First-principles data

[LDA] Pt2GeSi [Fm-3m]: density of states within about 0.2 eV of the Fermi energy = 0.366 states/eV per atom, average band velocity magnitude at EF = 9.175 10⁵ m/s
[PBEsol+DMFT] TaMoCN [R3m, #160]: maximum PM-phase persistent d-shell moment = 0.126 μ_B, maximum instantaneous local moment of a d shell = 1.730 μ_B, quasi-particle mass in units of the bare band mass = 1.121
[GGA-PBEsol] LiNbOsPb [F-43m, #216]: volume per atom = 16.2 A^3/atom
[PET-MAD-S 1.6 (machine-learned potential)] LiLaTe2 [R-3m, #166]: E_f = -1.61 eV atom⁻¹
[r²SCAN] CaAu2AlS4 [I-42m, #121]: theoretical density = 5.937 g cm⁻³, average distance from each atom to its closest neighbor = 2.407 angstrom, unit-cell parameter a = 6.818 angstrom, unit-cell edge length c = 7.090 angstrom, average distance from the Au site to its 4 nearest neighbors = 2.516 angstrom
[GW (G₀W₀@r²SCAN)] spinel MgAl2Se4: computed band gap = 2.96 eV
[r²SCAN+rVV10] Y2Ga2AlN5 [R3m]: orientationally averaged effective hole mass (harmonic average) = 1.959 mₑ
[GGA-PBEsol] Si3C [Imm2, #44], using the Ge3C cell parameters (remark: without LO-TO splitting): highest phonon wavenumber at q = 0 (without LO–TO splitting) = 570 cm⁻¹
[r²SCAN] IrPS [P213, #198]: E_f = -0.88 eV atom⁻¹
[HSE] Rb2PbSb2 [Ibam, #72] (remark: without LO-TO splitting): highest phonon wavenumber at q = 0 (without LO–TO splitting) = 153 cm⁻¹
[GGA-PBEsol] MgGaAlSeS2Te [P1], +1.6% biaxial strain in the (001) plane, other dimensions held: total (electronic + ionic) dielectric constant = 9.3
[r²SCAN] Mg4Hg2Te5S [P1]: orientationally averaged effective hole mass (harmonic average) = 0.371 mₑ, max. Γ phonon freq. (computed cell) = 323.2 cm⁻¹, mixing enthalpy with respect to Cc Mg2HgTe3 and Cc Mg2HgS3 = 30.15 meV/atom
[GGA-PBEsol] RbCsSc2S4 [P-6m2, #187]: total (electronic + ionic) dielectric constant = 14.6
[HSE06+D3(BJ)] LiHgBr3 [C2/m, #12], biaxial ε∥ = -0.5%, (001) plane: lowest optical-branch frequency at the BZ center (negative for an imaginary mode) = 15.84 cm⁻¹
[GGA-PBEsol] Zn3In2O6 [R3m, #160], biaxial ε∥ = -1.5%, (0001) plane: elastic strain energy = 5.386 meV/atom, average in-plane stress (tensile positive) = -4.644 GPa
[PET-OMat-S+D3(BJ) (machine-learned potential)] CdGa4Bi4Te [R3m, #160], biaxial ε∥ = +3%, (11-20) plane: lowest optical-branch frequency at the BZ center (negative for an imaginary mode) = 21.03 cm⁻¹